With DFT (r2SCAN), we obtain for LiTlMgF6 in P4_2nm an average Bader volume of Li of 3.1 Å^3, an average Bader volume of Tl of 14.8 Å^3, an average Bader volume of Mg of 4.5 Å^3 and an average Bader volume of F of 14.6 Å^3.